We ran DFT-r2SCAN on Bi2S3 in P31c (+1.6% biaxial strain in the (0001) plane) (remark: doubtful) and found that its hole effective mass m<sub>h</sub>* harmonically averaged over directions is 1.295 m_e. When Cd3MgSe4 in R3m is calculated with DFT-r2SCAN, the hole effective mass m<sub>h</sub>* harmonically averaged over directions is 0.323 m_e, the G<sub>H</sub> is 15.76 GPa, the isotropic Young's modulus in the Voigt–Reuss–Hill (VRH) scheme is 42.85 GPa, the elastic modulus C<sub>11</sub> is 77.01 GPa and the elastic modulus C<sub>12</sub> is 40.30 GPa. We ran r²SCAN+D3(BJ) on rhombohedral ZnAl<sub>2</sub>Se<sub>4</sub> (zinc aluminum selenide) in R-3m (ε<sub>biax</sub> = +2% in the (0001) plane) and found that its hole effective mass m<sub>h</sub>* harmonically averaged over directions is 0.739 m_e, its elastic strain energy is 7.512 meV atom⁻¹ and its avg. in-plane stress (+ = tension) is 2.558 GPa. When monoclinic Mg<sub>3</sub>WN<sub>4</sub> in C2/m (under biaxial strain of +1% in the (001) plane, other dimensions fixed) is calculated with mTASK, the hole effective mass m<sub>h</sub>* harmonically averaged over directions is 0.861 m_e. When CTe2 in Pnma is calculated with rev-vdW-DF2, the hole effective mass m<sub>h</sub>* harmonically averaged over directions is 0.755 m_e. We ran GLLB-SC on baddeleyite titanium dioxide (ε_[010] = +3%, uniaxial) and found that its hole effective mass m<sub>h</sub>* harmonically averaged over directions is 1.236 m_e. Experiment gives unstrained TiO2 (anatase, I41/amd) a hole mass of 0.8 m_e (298 K). When rhombohedral CdIn<sub>2</sub>SiO<sub>6</sub> in R3 is calculated with rMS-RPBEl (remark: doubtful), the hole effective mass m<sub>h</sub>* harmonically averaged over directions is 2.563 m_e. We ran DFT-r2SCAN on trigonal Mg<sub>3</sub>Zn<sub>3</sub>S<sub>4</sub>Se<sub>2</sub> in P3m1 (ε_[1-100] = -2%, uniaxial) and found that its hole effective mass m<sub>h</sub>* harmonically averaged over directions is 0.486 m_e, its elastic strain energy is 1.980 meV atom⁻¹ and its uniaxial tensile stress (negative in compression) is -1.381 GPa. When trigonal RbKNaSb in P-3m1 is calculated with DFT-PBEsol, the hole effective mass m<sub>h</sub>* harmonically averaged over directions is 0.686 m_e, the G<sub>H</sub> is 9.26 GPa, the isotropic Young's modulus in the Voigt–Reuss–Hill (VRH) scheme is 22.85 GPa, the elastic modulus C<sub>11</sub> is 30.21 GPa and the elastic modulus C<sub>12</sub> is 9.19 GPa. We ran GLLB-SC on monoclinic Pb<sub>2</sub>Ti<sub>4</sub>O<sub>9</sub>F<sub>2</sub> in C2/m (ε<sub>biax</sub> = +2% in the (010) plane) and found that its hole effective mass m<sub>h</sub>* harmonically averaged over directions is 2.986 m_e. When tetragonal Ti<sub>2</sub>Au<sub>2</sub>AlTl in P-4m2 is calculated with DFT-PBEsol, the hole effective mass m<sub>h</sub>* harmonically averaged over directions is 0.928 m_e, the G<sub>H</sub> is 46.81 GPa, the isotropic Young's modulus in the Voigt–Reuss–Hill (VRH) scheme is 124.5 GPa, the elastic modulus C<sub>11</sub> is 194.2 GPa and the elastic modulus C<sub>12</sub> is 73.60 GPa. When cubic CSe<sub>2</sub> (carbon diselenide) in Pa-3 (P = 6 GPa) is calculated with rev-vdW-DF2, the hole effective mass m<sub>h</sub>* harmonically averaged over directions is 0.614 m_e. We ran MVS on tetragonal Ga<sub>3</sub>BP<sub>4</sub> in I-42m (P = 6 GPa) and found that its hole effective mass m<sub>h</sub>* harmonically averaged over directions is 0.278 m_e. When tetragonal K<sub>2</sub>NaHfOF<sub>5</sub> in I4mm is calculated with DFT-r2SCAN, the hole effective mass m<sub>h</sub>* harmonically averaged over directions is 3.687 m_e. We ran DFT-r2SCAN on monoclinic Zn<sub>3</sub>Se<sub>2</sub>S in Pm and found that its hole effective mass m<sub>h</sub>* harmonically averaged over directions is 0.369 m_e. When Ca2Pd2TeSeO12 in C2 is calculated with DFT (LDA) (remark: doubtful), the hole effective mass m<sub>h</sub>* harmonically averaged over directions is 5.076 m_e.